Simulation summary

When the gas-phase proton-transfer reaction NbCl3I2 + HI → NbCl2I3 + HCl is calculated with ωB97X-D3(BJ), the newly formed Nb–I bond distance in product 1 is 2.60 angstrom, the MBO(Nb–I) for the new bond in the first product is 1.26, the partial atomic charge (Hirshfeld) on Nb in product 1 is 0.55 e, the H–Cl internuclear separation for the new bond in the second-listed product is 1.28 angstrom and the Mayer bond order of the new H-Cl bond in the second product is 0.99. We ran ωB97X-D3(BJ) on the transition state of the gas-phase ligand exchange NbI5 + BCl3 → NbClI4 + BCl2I (singlet path, step 1 of 2) and found that its scissile Nb–I bond distance is 2.76 angstrom, its Mayer bond order (MBO) of the Nb–I bond cleaved during the reaction is 0.95, its scissile B–Cl bond distance is 1.83 angstrom, its Mayer bond order (MBO) of the B–Cl bond cleaved during the reaction is 0.99, its Nb–Cl distance (bond formed in the reaction) is 2.79 angstrom and its Mayer bond order (MBO) of the Nb–Cl bond created during the reaction is 0.40.